Calculated properties

Within r2SCAN+rVV10, a Pt atom (in C8H13Pt; bonded to 7 C, and to 2 Ru of the surface) of the adsorbed product of the step Pt(MeCp)Me3 → Pt(MeCp)Me2* + Me* on Ru(0001), with a quarter layer of O in hcp hollows (2×2) (coverage 0.99 per nm²) (remark: the product may have lower forms) is found to have a minimum Pt–C bond length of 2.08 angstrom, a length of the longest platinum–carbon bond of 2.44 angstrom, a d<sub>min</sub>(Pt_ads–Ru_surf) of 2.76 angstrom, a longest Pt–Ru(surf) bond length of 2.79 angstrom and a vertical distance above the highest heavy atom of the adsorbate-free surface of 1.4 angstrom.